Calculated properties

Bi<sub>5</sub>Ru<sub>2</sub>O<sub>12</sub> [C2/m] was studied in r²SCAN, where its mean Bader charge (Bi) equals 2.00 e, its mean Bader charge (Ru) equals 1.91 e and its mean Bader charge (O) equals -1.15 e.
Zr2CuSi2 [C2/m] was studied in r²SCAN, where its mean Bader charge (Zr) equals 1.39 e, its mean Bader charge (Cu) equals -0.64 e and its mean Bader charge (Si) equals -1.07 e.
Within r²SCAN, Sc<sub>6</sub>CSb<sub>2</sub> [Fm-3m] is found to have a mean Bader charge (Sc) of 1.13 e, a mean Bader charge (C) of -2.37 e and a mean Bader charge (Sb) of -2.21 e.
Within r²SCAN, Fe<sub>2</sub>Ga<sub>3</sub> [P-3m1] is found to have a mean Bader charge (Fe) of -0.02 e and a mean Bader charge (Ga) of 0.02 e.